DFT results

Crystal & Space group & System & Method & Remark & Result & experiment \\
\hline
Mg₂CdSe₃ & Cmc2₁, orthorhombic & - & HSE06 hybrid DFT & - & calculated band gap 2.96 eV & - \\
MnFe₂ & Cmcm, orthorhombic & ε_biax = -2.4% in the (100) plane & r2SCAN meta-GGA & without LO-TO splitting & top optical phonon 344 cm⁻¹ & - \\
Sr3SSe2 & P-3m1 & - & GLLB-SC & - & mean electron mass 0.43 electron masses & - \\
Zn₂LaSi₂ & P4/mmm, tetragonal & lattice fixed to that of Mg₂LaSi₂ & r2SCAN meta-GGA & doubtful & resistivity times mean free path, ρλ (along c) 23.08 10⁻¹⁶ Ω m² & - \\
9R-BaSiO₃ & - & ε_biax = +1.2% in the (112̄0) plane & DFT (PBEsol) & - & lowest optical phonon at the zone centre (negative if imaginary) 97.16 cm⁻¹; mean electronic relative permittivity 3.977; long-wavelength refractive index (mean over directions) 1.994 & unstrained BaSiO3 (P212121): refractive index = 1.67 \\
Mo3C2 & R-3c & - & DFT (PBEsol) & doubtful & resistivity from phonons at 300 K (in the basal plane) 66.27 μΩ cm; resistivity from phonons at 300 K (along c) 68.05 μΩ cm; electron-phonon coupling constant λ 1.391; electrons' mean free path at 300 K 1.427 nm & Mo3C2 (phase not stated): resistivity = 49 μΩ cm (298 K) \\
KAlS₂ & I4̄2d, tetragonal & - & rev-vdW-DF2 & without LO-TO splitting & top optical phonon 441 cm⁻¹ & - \\
CaSnSSe & Pmm2 & on the lattice of SrSnSSe & optB88-vdW & - & calculated band gap 0.55 eV & - \\
ZrGeO₄ & I4₁md, tetragonal & lattice fixed to that of ZrPbO₄ & HSE06 hybrid DFT & - & lowest optical phonon at the zone centre (negative if imaginary) -254.7 cm⁻¹ & - \\
BaZnO₂ & Cmcm, orthorhombic & - & HSE06 hybrid DFT & - & calculated band gap 3.88 eV & - \\
211 MAX phase V₂AlC & - & - & optPBE-vdW & - & volume 12.1 Å³ per atom & - \\
LaSnSbSe6 & P312 & - & MACE-MPA-0 (machine-learned potential) & without LO-TO splitting & top optical phonon 172 cm⁻¹ & - \\